When a (1 0 0) slab of tetragonal F6LaNaRb2 (I4/m) (thickness t = 6.3 Å) is calculated with HSE06 hybrid DFT, the computed minimum direct energy gap is 7.263 eV.
We ran r2SCAN meta-GGA on a (1 1 0) slab of orthorhombic AsHgSbSr2 (Cmc21) (thickness t = 8.8 Å) and found that its computed minimum direct energy gap is 0.823 eV.
We ran r2SCAN meta-GGA on orthorhombic Cd5S3Se2 (Imm2) and found that its computed minimum direct energy gap is 1.197 eV.
We ran HSEsol on the (100) surface of Cs2CuAuCl2Br4 (I4/mmm) (14.9 Å film) and found that its computed minimum direct energy gap is 1.603 eV.
When a (11-20) slab of rhombohedral AsGaSZn (R3m) (thickness t = 9.8 Å) is calculated with HSE06 hybrid DFT, the computed minimum direct energy gap is 2.373 eV.
We ran HSE06 hybrid DFT on the (110) surface of BiAsSe (Pnma) (8.7 Å film) and found that its computed minimum direct energy gap is 1.520 eV.
When triclinic AsS4Y (P-1) is calculated with HSE06+D3, the computed minimum direct energy gap is 2.657 eV.
We ran HSE06 hybrid DFT on rhombohedral AuBa2N (R3m) and found that its computed minimum direct energy gap is 1.471 eV.
We ran N12-SX on a (0 1 0) slab of monoclinic CaRb2S4Zn2 (C2/m) (thickness t = 7.9 Å) and found that its computed minimum direct energy gap is 2.528 eV.
We ran DFT-LDA on a (0 1 0) slab of monoclinic Al3GaN2P2 (Cm) (thickness t = 5.2 Å) and found that its computed minimum direct energy gap is 1.422 eV.
We ran HISS on monoclinic GeSi5 (P2/c) and found that its computed minimum direct energy gap is 1.358 eV.
We ran HSE06 hybrid DFT on the (110) surface of BaGeAs2 (I-42d) (10.5 Å film) and found that its computed minimum direct energy gap is 1.753 eV.
We ran HISS on a (1 0 0) slab of tetragonal AgO4VZn (I-4) (thickness t = 7.6 Å) and found that its computed minimum direct energy gap is 4.691 eV.
When a (1 0 0) slab of monoclinic AuCl4K5 (C2/m) (thickness t = 12.9 Å) is calculated with HSE06 hybrid DFT, the computed minimum direct energy gap is 3.721 eV.
When a freestanding sheet of monoclinic OSbSe (C2) (number of layers: 3) is calculated with r2SCAN+D3(BJ), the computed minimum direct energy gap is 1.732 eV.
When a freestanding sheet of monoclinic Mo3Se4Te4W (Cm) (number of layers: 1) is calculated with DFT-LDA, the computed minimum direct energy gap is 1.360 eV.
When a sheet of W2SeTe3 (P2/m) (4 layers) is calculated with rVV10, the computed minimum direct energy gap is 0.917 eV.
When a (11-20) slab of trigonal Cd2Hg2SSe3 (P3m1) (thickness t = 10.7 Å) is calculated with HISS, the computed minimum direct energy gap is 2.026 eV.
When a (1 0 0) slab of tetragonal BeNaP (P4/nmm) (thickness t = 9.4 Å) is calculated with r2SCAN meta-GGA, the computed minimum direct energy gap is 1.630 eV.
Experiment gives bulk GaAs0.5Sb0.5 (alloy, F-43m) a band gap of 0.81 eV. We ran HSE06 hybrid DFT on a (1 1 0) slab of chalcopyrite AsGa2Sb (thickness t = 6.3 Å) and found that its computed minimum direct energy gap is 0.992 eV.
In the lab, S3Ti (P21/m) shows a band gap of 1.3 eV. We ran revTPSS on orthorhombic S3Ti (Cmcm) and found that its computed minimum direct energy gap is 0.167 eV.
We ran HSE06 hybrid DFT on rhombohedral Cd2S2Te3Zn3 (R3m) and found that its computed minimum direct energy gap is 0.949 eV.
Experiment gives AgCd2GaS4 (orthorhombic, Pmn21) an optical gap of 2.15 eV (300 K). We ran HSE12 on tetragonal AgCd2GaS4 (I-42m) and found that its computed minimum direct energy gap is 2.436 eV.
We ran HSE12s on trigonal AsO6PtTl (P312) and found that its computed minimum direct energy gap is 2.493 eV.